Calculated properties

rev-vdW-DF2 run on Ti(HBr)NBr₃ adsorbed on the N/Ti termination of TiN(100) finished: Ti-N bond length within the adsorbate = 1.75 Å